Calculated properties

Task: estimate the r2SCAN result for P at the Σ27 (115)[1-10] symmetric tilt grain boundary in fcc Cu (one solute atom per 1.00 nm²) (remark: this method missed its lab check).
Answer: segregation energy from a substitutional site in bulk Cu (negative if bound) (most stable site) -0.28 eV